Computed values

crystal & space group & system & method & remark & energy of substitution [eV] \\
\hline
MgInAlTe4 & I-4 & Cd-for-In substitution, substitution level 1/5 & LDA & doubtful: it includes the strain energy of another functional's geometry & 0.7 \\
Mg2SeI2 & - & Te-for-Se substitution in a sheet, substitution level 1/7 & vdW-DF2 & doubtful: it includes the strain energy of another functional's geometry & 0.9 \\
In4Ga4PSb7 & Pm & Si-for-Ga substitution (site 1 of 4), substitution level 1/8 & r2SCAN & doubtful & 1.4 \\
Hf3Cu2Zn3 & P-62m & Cd-for-Cu substitution, substitution level 1/6 & r2SCAN+rVV10 & - & 1.1 \\
RhPd4Zn5 & P4/mmm & Cd-for-Zn substitution (site 1 of 3), substitution level 1/20 & PBEsol & - & 0.6 \\
SrNi2Si2N & I4/mmm & Ba-for-Sr substitution, substitution level 1/5 & PBEsol & - & 0.4 \\
beta-CuCNS & R3m & Al-for-Cu substitution, substitution level 1/8 & HSE06 & - & 2.8 \\
LaY2Ir7Cu2 & C2/m & Sc-for-Y substitution, substitution level 1/6 & r2SCAN+SOC & doubtful: it includes the strain energy of another functional's geometry & 0.2 \\
ε-tantalum nitride & P-62m & Ce-for-Ta substitution (3-fold site), substitution level 1/18 & MACE-MPA-0 (machine-learned potential) & - & -0.8 \\
La2Cu2O5 & Pbam & Au-for-Cu substitution, substitution level 1/8 & PBEsol & - & 2.0 \\
Hf3ZrC2 & R-3m & vanadium-for-Hf substitution, substitution level 1/12 & BEEF-vdW & doubtful: it includes the strain energy of another functional's geometry & 0.9 \\
TiMnFe4 & F-43m & Nb substituting for Ti, 1 in 4 & r2SCAN & doubtful & 0.1 \\
AuCu3Zn4 & P4/mmm & In-for-Zn substitution, substitution level 1/16 & HSE06 & doubtful: it relaxed to a cell whose proportions differ from the given one's by over 8% & 0.3 \\
Mg2NiCu3 & R-3m & Zn-for-Mg substitution, substitution level 1/8 & vdW-DF3-opt2 & doubtful: it includes the strain energy of another functional's geometry & 0.4 \\
Ru5Rh2Al7 & P2/m & Zn-for-Al substitution (site 3 of 4), substitution level 1/14 & PBEsol & - & 1.6 \\
Zr6NO & R-3 & S-for-N substitution, substitution level 1/4 & r2SCAN & - & 0.9 \\
AlTiNbO6 & Cc & Ge-for-Al substitution, substitution level 1/4 & BEEF-vdW & doubtful: it includes the strain energy of another functional's geometry & 4.4 \\
Nb4WC2N3 & P-6m2 & Mo-for-W substitution, substitution level 1/4 & PBEsol & - & -0.1 \\
HfRu3C & Pm-3m & F-for-C substitution, substitution level 1/8 & PBEsol & - & 3.8 \\
BaAg2Bi2 & Cmme & In-for-Bi substitution (5-fold site), substitution level 1/12 & r2SCAN & - & 0.5 \\
PdF4 & I41md & Au substituting for Pd, 1 in 8 & PET-OMat-S (machine-learned potential) & - & 1.7 \\
Cs2TlTiBr6 & I4/mmm & Se-for-Br substitution, substitution level 1/18 & PBEsol & - & 0.8 \\
Sn3GeSi6 & Cm & P-for-Si substitution (site 3 of 6), substitution level 1/18 & LDA & doubtful: it includes the strain energy of another functional's geometry & 0.4 \\
Tl2TiFCl4 & P4/mmm & Br-for-Cl substitution, substitution level 1/16 & PBEsol & - & 0.3 \\
Ti2MoNi9 & P4/mmm & Fe-for-Ni substitution (site 3 of 4), substitution level 1/36 & r2SCAN & - & 0.3 \\
Hf2ZrTiN4 & R-3m & Mo-for-Hf substitution, substitution level 1/8 & r2SCAN & doubtful & 3.1 \\
Heusler LiNi2Ge & - & Pt-for-Ni substitution, substitution level 1/16 & r2SCAN & - & -0.4 \\
B2 cobalt aluminide & Pm-3m & Zn-for-Co substitution, substitution level 1/16 & MACE-MPA-0 (machine-learned potential) & - & 1.6 \\
SrPdTe & P6_3/mmc & S-for-Te substitution, substitution level 1/18 & PBEsol & - & -0.1 \\
Ruddlesden-Popper Ba2ZrO4 & I4/mmm & Hf-for-Ba substitution, substitution level 1/10 & r2SCAN & doubtful & 3.3 \\
Au2CuSn & R3m & Li-for-Au substitution (10-fold site), substitution level 1/16 & r2SCAN & - & -0.6 \\
In2PSb & P-1 & As substituting for P (6-fold site), 1 in 9 & PBEsol & - & -0.1 \\